gaseous InMe3(thf), thf: tetrahydrofuran | PBE0-D3(BJ) | R(In-C), central atom-ligand 2.171 angstrom | R(In-O), central atom-ligand 2.424 angstrom | intrinsic atomic orbital charge on the central In 0.95 e | net Bader charge on the In center 1.30 e
AlCl3 adsorbed on AlN(10-10), with one NH2 on each top Al and one H on each top N, coverage 1.08 per nm², intact | HSE06-D3//r2SCAN+rVV10 (remark: not checked against measurements; counts from the monomer, though the vapour can be largely dimers) | ΔE<sub>ads</sub> (negative means binding) -2.68 eV
Hf<sub>0.5</sub>Zr<sub>0.5</sub>O<sub>2</sub> in the tetragonal P42/nmc structure with Ga replacing 6.25% of the cations, charge-balanced by vacancies on 1.56% of the O sites, epitaxially strained to the (001) plane of the polar phase at +1% biaxial strain, in its own lowest-energy orientation, single Hf<sub>15</sub>Zr<sub>15</sub>Ga<sub>2</sub>O<sub>63</sub> SQS | r2SCAN+rVV10 (remark: the tetragonal cell is distorted, and is tetragonal only on average; the atoms moved further after the cell was relaxed, which leaves some stress) | average Bader charge of Ga 2.00 e | average Bader charge of Hf 2.72 e | average Bader charge of Zr 2.69 e | average Bader charge of O -1.35 e
wurtzite GaN with Mg on 8.33% of the cation sites and Ge on 8.33% of the cation sites, stress-free, one quasi-random Ga40Mg4Ge4N48 cell | DFT-HSE06 (remark: not checked against measurements) | static dielectric constant perpendicular to c at fixed strain 9.34 | static dielectric constant parallel to c at constant strain, ε<sub>∥</sub>^S 10.40
amorphous WO3 with 4.1 OH per nm² (a model of tungsten's native oxide), reaction O-H* + Ru(EtCp)2 → O-Ru(EtCp)* + EtCpH (Ru(EtCp)2 = bis(ethylcyclopentadienyl)ruthenium) at a full inhibitor layer of bis(dimethylamino)dimethylsilane (bound by SiMe2(NMe2)2 + 2 H* → SiC4H13N* + C2H7N; 2.0 per nm²), less one molecule per cell,, 1.46 nm² cell | r2SCAN+rVV10 (remark: not checked against measurements; one patch of a glass that a learned potential made) | energy of the adsorbed products relative to the separated reactants 0.61 eV | overall energy change of reaction from isolated reactants to isolated products 0.88 eV
amorphous In-Ga-O with In:Ga = 3:1, In atom (bonded to 5 O at 2.07 to 2.24 Å), pristine structure from quench run 2 | LAK on r2SCAN geometries (remark: such values missed their lab check, which had only other elements; a learned potential made the glass) | ¹¹⁵In quadrupolar coupling constant C_Q 204 MHz
V_O near the a-Al<sub>2</sub>O<sub>3</sub>/a-InGaZn<sub>4</sub>O<sub>7</sub> interface, at a depth of 6.4 Å in amorphous InGaZn<sub>4</sub>O<sub>7</sub> from interface 1 | DFT-HSE06 (remark: one site in one model; a metastable level; the glass itself may hold the carrier; a lower structure may be missing; this method missed its lab check) | trap energy E<sub>T</sub> − E<sub>V</sub> for the +2/+1 transition, with respect to the a-InGaZn<sub>4</sub>O<sub>7</sub> valence band 2.41 eV
diamond cubic Si (space group Fd-3m), Ga on Si's site next to interstitial Fe, charge 0, spin 3/2, about C3v symmetry, nucleus: Si with 4 Si at 2.35 to 2.39 Å and 1 Fe at 2.79 Å, 2.79 Å from the atom with the most spin, mean of 3 alike | DFT-HSE06 (remark: the isotropic part lacks core polarization) | ²⁹Si a<sub>iso</sub> -4.97 MHz | ²⁹Si anisotropic HFCC A<sub>aniso</sub> (A∥ = A<sub>iso</sub> + 2A_aniso) 0.81 MHz
amorphous mixed oxide of indium, gallium and zinc in the atomic proportions 4:1:1, O atom (bonded to 2 In and 2 Zn at 1.99 to 2.25 Å), pristine structure from quench run 1 | DFT-r2SCAN (remark: such values missed their lab check; a learned potential made the glass; the sign means little, as η is near 1) | nuclear quadrupole coupling constant C_Q of ¹⁷O -1.55 MHz | η<sub>Q</sub> 0.97
4H-SiC, Sn on the C site, lattice site of multiplicity 2 and Wyckoff letter b, bonded to 4 Si, bond lengths averaging 1.88 Å | DFT-r2SCAN (remark: may be far off, from a poor partition) | Q<sub>Bader</sub>(Sn), q = +1 -1.07 e | Q<sub>Bader</sub>(Sn), q = 0 -1.42 e
an N vacancy near the interface of SiO2 on Si3N4, 3.1 Å into the amorphous Si3N4 from interface 1, at a site bonded to 3 Si | DFT-r2SCAN (remark: one site in one model; shallow levels aren't counted) | stable charge state at the a-Si<sub>3</sub>N<sub>4</sub> VBM 1 e | charge state of lowest formation energy at the conduction band minimum of amorphous Si<sub>3</sub>N<sub>4</sub> -4 e
ZnGaInO<sub>4</sub> (space group P2/m), N<sub>i</sub> migration, with its cations ordered, path: the lowest for long-range travel along one line, charge -1 | DFT-HSE06 (remark: a rival form or path lies close; not checked against measurements) | pressure derivative of the migration barrier, dE_m/dP -0.1 Å³ | biaxial strain sensitivity of the activation energy for migration, (001) plane, tension positive 86 meV/% | strain sensitivity of the diffusion (migration) barrier, ∂E<sub>m</sub>/∂ε, uniaxial stress along [100], tension positive 21 meV/%
amorphous mixed oxide of indium, gallium and zinc in the atomic proportions 10:1:1, O vacancy (charge +1; the missing O was bonded to 2 In and 1 Ga; nearest metals Ga at 2.0 Å, In at 2.3 Å, In at 2.7 Å, Zn at 3.6 Å and Ga at 3.8 Å) | DFT-r2SCAN (remark: not checked against measurements; a learned potential made the glass; this form is never the stable one in HSE06) | overall ESR hyperfine broadening from In, Ga and H nuclei (standard deviation σ) 86.4 mT | residual In, Ga and H hyperfine-induced ESR width without the dominant nucleus (SD of the full spectrum about its centre) 50.3 mT | spin-density participation ratio normalised to a cell of about 180 atoms 0.037
TiSi<sub>2</sub> (space group Fddd), freestanding nanowire (growth direction [100], diameter 0.75 nm), bulk lattice parameters ordered a < b < c, periodic unit Ti<sub>5</sub>Si<sub>10</sub> with 15 atoms | RPBE on rescaled r2SCAN geometries (remark: not checked against measurements; partly reconstructed from the ideal cut) | excess energy with respect to bulk at 0 K 0.725 eV atom⁻¹ | excess energy normalized by the nominal surface area at 0 K 1.52 J m⁻²
[Al(H<sub>2</sub>O)<sub>6</sub>]^3+ + C<sub>7</sub>H<sub>5</sub>O<sub>2</sub>^- <=> [Al(C<sub>7</sub>H<sub>5</sub>O<sub>2</sub>)(H<sub>2</sub>O)<sub>5</sub>]^2+ + H<sub>2</sub>O (aqueous), ligand, in any protonation state: benzoate | r2SCAN-D4/SMD//B3LYP-D4 with 12 explicit outer waters (remark: the same calculation in ωB97M-V/SMD missed its lab check; the method's mean absolute error on like measurements is 1.9 log units) | log K for binding at 25 °C 3.2
TaSi<sub>2</sub> (space group P6<sub>2</sub>22), Na<sub>i</sub> migration | PBEsol on r2SCAN geometries (remark: not checked against measurements) | migration energy along [001] 0.73 eV | 3D migration barrier 1.28 eV | solution energy at the highest saddle point, relative to bulk Na 7.64 eV
V_O–H complex near the a-HfO<sub>2</sub>/a-InGaZn<sub>4</sub>O<sub>7</sub> interface, at a depth of 0.6 Å in amorphous InGaZn<sub>4</sub>O<sub>7</sub> from interface 1 | DFT-HSE06 (remark: one site in one model; shallow levels aren't counted; the passivant doesn't stay bonded at the defect; a nearby site is lower; a lower state of another sort isn't counted; includes a wider rearrangement of the stack; its depth differs with its charge) | Fermi-level-independent charge state in the band gap of amorphous InGaZn<sub>4</sub>O<sub>7</sub> 3 e
adlayer of IrCp on Al/Ir-terminated IrAl(110), in-plane cell area 1.79 nm² | rev-vdW-DF2 (remark: not checked against measurements) | average formation energy per adsorbate at a coverage of 3.9 nm⁻², relative to bulk Ir and gas-phase CH<sub>4</sub> and H<sub>2</sub> 5.69 eV | average formation energy per adsorbate at a coverage of 4.5 nm⁻², relative to bulk Ir and gas-phase CH<sub>4</sub> and H<sub>2</sub> 5.99 eV | average formation energy per adsorbate at a coverage of 5.0 nm⁻², relative to bulk Ir and gas-phase CH<sub>4</sub> and H<sub>2</sub> 6.30 eV | average formation energy per adsorbate at a coverage of 5.6 nm⁻², relative to bulk Ir and gas-phase CH<sub>4</sub> and H<sub>2</sub> 6.53 eV
solid Cu(tfac)2, molecular crystal, space group P-1, 1 formula unit per primitive cell | r2SCAN-D4//rev-vdW-DF2 (remark: the same calculation in rev-vdW-DF2 missed its lab check on differences between like compounds) | sublimation energy excluding zero-point and thermal contributions 130.4 kJ mol⁻¹ | Δ<sub>sub</sub>H at 298 K 123.9 kJ mol⁻¹ | van der Waals (D4) contribution to the static-lattice sublimation energy 66.2 kJ mol⁻¹
orthorhombic Hf<sub>0.5</sub>Zr<sub>0.5</sub>O<sub>2</sub> thin film between (111)-oriented TiN electrodes, with 5.6 additional oxygen atoms per square nanometer, Ti atom (bonded to 3 N at 2.08 to 2.12 Å, 1 H at 2.14 Å and 3 O at 2.20 to 2.44 Å; bonded to the added H; in the electrode's outer plane that the polarization points away from) at interstitial H (2.2 Å into the orthorhombic Hf0.5Zr0.5O2 from the electrode's outer plane that the polarization points away from) in a stack | PBEsol ΔSCF on r2SCAN geometries (remark: atoms' shifts narrowly missed their lab check; one small model of the interface; the oxide has a head-to-head domain wall) | Ti 2p core-level shift relative to the same atom in the defect-free structure 0.06 eV | contribution of initial-state effects to the titanium 2p XPS shift compared with the same atom without the defect 0.13 eV | screening part of the defect-induced Ti 2p core-level shift (same atom, with vs. without the defect) -0.07 eV
AlH<sub>3</sub>Cl on Al/Sc-terminated Al<sub>3</sub>Sc(111) | rev-vdW-DF2 (remark: some starts fell apart, so it may be short-lived) | d(Al_ads–Sc_surf), shortest 2.94 angstrom | d(H_ads–Sc_surf), shortest 2.04 angstrom | d(H_ads–Al_surf), shortest 1.97 angstrom | d(Al–Cl) in the adsorbate 2.14 angstrom | maximum Al-H bond length within the adsorbate 1.82 angstrom
amorphous In-Ga-O with In:Ga = 1:1, O atom (bonded to 3 In and 1 Ga; to 4 In and 1 Ga without the defect; 3.08 Å from the defect) at an O vacancy (charge 0; the missing O was bonded to 4 In; nearest metals In at 1.7 Å, In at 2.1 Å, In at 2.5 Å, In at 2.6 Å and Ga at 3.8 Å) | LAK on r2SCAN geometries (remark: such values missed their lab check; a learned potential made the glass; includes a lasting rearrangement of the glass; the sign means little, as η is near 1) | nuclear quadrupole coupling constant C_Q of ¹⁷O -1.39 MHz
C6* chain scission to CCCC* and C2* over Si-terminated NbSi<sub>2</sub>(10-12), chain-C6: a chain of bare carbon atoms | r2SCAN+rVV10//rev-vdW-DF2 (remark: not checked against measurements) | reaction energy E<sub>rxn</sub>, non-interacting separate adsorbates -0.23 eV
methylated amorphous SiO2 (a model of SiOCH), with 2.8 Si-CH3 and 1.4 OH per nm², (dimethylamino)trimethylsilane adsorbed, 1.45 nm² cell | rev-vdW-DF2//r2SCAN+rVV10 (remark: not checked against measurements; one patch of a glass that a learned potential made; the slab may have a lower form) | non-dissociative adsorption energy (negative if bound) -0.79 eV
O vacancy with two H inside, in amorphous InZnO (cation ratio In:Zn = 1:1), averaged across sites, E<sub>F</sub> at the CBM, relative to half the O<sub>2</sub> and half the H<sub>2</sub> energies | DFT-HSE06 (remark: a learned potential made the glass; not checked against measurements) | defect formation energy, q = +2 1.74 eV | defect formation energy, q = 0 3.91 eV
pair of neutral Be and I atoms in vacuum, spin treatment: unrestricted, state: lowest found | scalar-relativistic r2SCAN (remark: the basis may hold a barely bound electron too tightly) | ⟨S²⟩ value at R = 0.3 Å 0.75
2H-WSe<sub>2</sub>, K on the W site | DD-RSH-CAM | maximum stable charge state 0.00 e | lowest stable defect charge state -2 e
gas-phase dissociative electron attachment e⁻ + AlMe2(StBu) → AlMe(StBu) + CH3⁻ | r2SCAN-D4//ωB97X-D3(BJ) (remark: not checked against measurements) | 0 K thermochemical limit for the reaction 3.31 eV
the reaction Ru(EtCp)(dmpd)* → Ru(cyclo[C(CHCH3)CHCHCHCH])(dmpd)* + H* on Ru(0001) precovered with 10.1 H per nm², 1.59 nm² cell, dmpd: 2,4-dimethylpentadienyl | harmonic transition-state theory on r2SCAN+rVV10//rev-vdW-DF2 (remark: the same calculation in rev-vdW-DF2 missed its lab check on clean surfaces' barriers; the search may have missed a lower arrangement of the layer; may be too fast, as any rise to the separated fragments isn't counted) | log10 of the forward rate constant in s⁻¹ at 200 °C 9.2 | log10 of the forward rate constant in s⁻¹ at 300 °C 9.8 | log10 of the forward rate constant in s⁻¹ at 400 °C 10.2
Si<sub>3</sub>N<sub>4</sub> (amorphous, 4.3 F and 4.3 NH per nm² of surface), inhibitor layer of aniline (bound by aniline → C6H6N* + H*, opening a bond of the surface), 1.16 nm² slab cell, inhibitor loading 0.9 molecules/nm² | r2SCAN+rVV10 (remark: one patch of a glass that a learned potential made; the slab has a lower form; this layer may not form) | mean N-Si bond length to the surface 1.71 angstrom | average total Bader charge of the largest chemisorbed fragment of a molecule -0.77 e | shift in the slab cell's dipole moment on inhibitor coverage, relative to the uninhibited surface (positive end towards vacuum counted as positive) 0.19 e Å
gas-phase dissociation AlMeCl2⁻ → AlMeCl + Cl⁻ | ωB97M-V//ωB97X-D3(BJ) (remark: not checked against measurements) | 0 K dissociation energy 2.28 eV
Cu adatom on a freestanding 2H-MoSe<sub>2</sub> monolayer | r2SCAN+rVV10 + SOC (remark: such values missed their lab check) | (0/+1) donor level above the valence band 0.85 eV | (0/+1) donor level below the conduction band 0.61 eV | (+1/0) transition level referenced to vacuum -4.63 eV | (-1/0) acceptor level above the valence band 1.83 eV | (-1/0) acceptor level below the conduction band -0.36 eV | (0/-1) transition level referenced to vacuum -3.65 eV